First-principles data

[r²SCAN] ScMo13P9 (space group P-6m2): Sc 3d partial density of states at the Fermi level per eV per Sc atom = 0.24, Mo 4d partial density of states at the Fermi level per eV per Mo atom = 0.68, P 3p partial density of states at the Fermi level per eV per P atom = 0.075
[r²SCAN] Sr3Ir2Ge4 (space group C2/m): N(E_F) with SOC = 0.41 per eV per atom
[r²SCAN] MoGaAl (space group P1): optical dielectric constant (real part, 633 nm) = 9.9, ε_2 at 633 nm = 23
[r²SCAN+rVV10] C36H38 (space group P-1): formation energy per atom = 0.0 eV atom⁻¹
[r²SCAN] Mg5AgGa2 (space group Pbam) (remark: metallic, and in good metals electrons carry most of the heat): Pugh's ductility index (B/G) = 2.78, P-wave velocity V_P = 4.42 km s⁻¹, shear sound velocity = 2.18 km s⁻¹, v_m = 2.45 km s⁻¹, Debye temperature (Θ_D) = 272 K, κ_min = 0.68 W m⁻¹ K⁻¹
[r²SCAN+rVV10] BaSrSb3 (space group Pnna): Ba 5d partial density of states at the Fermi level per eV per Ba atom = 0.17, Sr 4d partial density of states at the Fermi level per eV per Sr atom = 0.16, Sb 5s partial density of states at the Fermi level per eV per Sb atom = 0.035, Sb 5p partial density of states at the Fermi level per eV per Sb atom = 0.33
[r²SCAN+rVV10] Y6Sn2SbTe3 (space group C2/m), 119Sn Mössbauer spectroscopy: isomer shift (IS) at the Sn site relative to CaSnO3 or SnO2 = 1.86 mm/s, quadrupole splitting (QS) at the Sn site = -0.09 mm/s, V_zz at the Sn nucleus = 1.12 ×10²¹ V/m², quadrupole asymmetry parameter for tin = 0.16
[r²SCAN] LaRh3As (space group I4mm) (remark: metallic, and in good metals electrons carry most of the heat): Pugh's ductility index (B/G) = 3.27, P-wave velocity V_P = 4.77 km s⁻¹, shear sound velocity = 2.22 km s⁻¹, v_m = 2.51 km s⁻¹, Debye temperature (Θ_D) = 283 K, κ_min = 0.74 W m⁻¹ K⁻¹
[r²SCAN] YMnNi4 (space group F-43m): C11 = 214 GPa, C12 = 113 GPa, C44 = 66.3 GPa
[r²SCAN] Sc8Ge3AsTe4 (space group R-3m): wavelength of the dip in reflectivity = 520 nm, minimum reflectance of the dip = 38 %
[r²SCAN] La2ThRe2N6 (space group I4/mmm): V_zz at the La nucleus = -6.03 ×10²¹ V/m², quadrupole asymmetry parameter for lanthanum = 0.00, magnitude of the La quadrupole coupling constant = 30.0 MHz, La NQR frequency ν_NQR (highest line) = 6.43 MHz, V_zz at the Th nucleus = 10.8 ×10²¹ V/m², quadrupole asymmetry parameter for thorium = 0.00
[r²SCAN] Y2RhAl3 (space group R-3m): occupation n_4d per Y atom = 2.1, occupied Y 4d band centre relative to E_F = -2.09 eV, occupation n_4d per Rh atom = 8.4, occupied Rh 4d band centre relative to E_F = -2.50 eV, occupation n_3p per Al atom = 2.3, occupied Al 3p band centre relative to E_F = -2.93 eV
[r²SCAN+U shifted to the HSE06 gap] CaMg30TiO32 (space group P4/mmm): calculated onset energy in excess of the band gap E_g = 3.98 eV, threshold energy for direct absorption of 10 per micrometer = 6.43 eV, α_direct at λ = 589 nm = 0.00 per μm, maximum theoretical PV efficiency for a 0.5-micrometer-thick absorber (direct absorption only) = 0.2 %
[r²SCAN] V5Mo4Rh (space group P4/mmm): mean Bader basin volume V_Bader of V = 10.5 Å3, mean Bader basin volume V_Bader of Mo = 17.6 Å3, mean Bader basin volume V_Bader of Rh = 18.7 Å3
[r²SCAN] HfTiPt2 (space group Amm2): occupation n_5d per Hf atom = 3.0, occupied Hf 5d band centre relative to E_F = -3.15 eV, occupation n_3d per Ti atom = 2.8, occupied Ti 3d band centre relative to E_F = -2.18 eV, occupation n_5d per Pt atom = 8.9, occupied Pt 5d band centre relative to E_F = -4.17 eV
[r²SCAN] Sr3MoN4 (space group Pbca): C44 = 21.3 GPa, C55 = 38.6 GPa, C66 = 27.3 GPa